Q: What does B2GP-PLYP-D3(BJ)//ωB97X-D3(BJ) give for the dissociative attachment of a free electron to TiF₄(CO) (gas phase, products TiF₃(CO)⁻ and F) (remark: not checked against measurements)?
A: The thermochemical threshold energy at 0 K is 3.66 eV.